Calculated properties

Calculations on Zr_Ti⁰ in ordered Zr0.5Ti0.5N in R-3m (28-atom cell, from the pure elements) with PBEsol yield an E_form of 0.11 eV.
With r2SCAN+SOC, we obtain for W_Nb in NbHfCN in R3m (1 in 7) a density of states within about 0.4 eV of the Fermi energy of 0.309 states/eV per atom.
With PBE, we obtain for a (111) slab of diamond cubic elemental silicon in Fd-3m (12.6 Å film, hydrogen-capped) an E_vac − E_CBM of 3.78 eV.
With PBEsol, we obtain for Al3CuNi2 in P4mm a density of states within about 0.4 eV of the Fermi energy of 0.322 states/eV per atom.
With LDA, we obtain for Na4CuPdF8 in P-1 (remark: doubtful: it includes the strain energy of another functional's geometry) an enthalpy of formation of -2.28 eV/atom.
With PBE, we obtain for C_N (site 3 of 4) in InSc5N6 in Cmmm (1 in 12) a lattice parameter a of 4.563 angstrom, a b of 13.78 angstrom, a lattice parameter c of 4.544 angstrom, a ⟨d⟩ from the doped site to its 6 NNs of 2.288 angstrom and a ΔV/V (per-atom volumes) of 0.890 %.
Calculations on Si_Sb in Al3As2Sb in Cm (1 in 5) with LDA yield a theoretical largest spacing between adjacent energy levels near the Fermi level of 0.787 eV and a theoretical occupied-unoccupied gap of 0.000 eV.
With PBE, we obtain for a (100) slab of Mo2Ti2CN in Imm2 (8.4 Å film) a work function Φ of 3.73 eV.